{"formula": "TDMAHf on a bare niobium (110) surface", "case": "molecular adsorption, coverage 0.81 nm⁻²", "xc": "vdW-DF2", "shortest adsorbate–surface N–Nb distance [Å]": 2.41}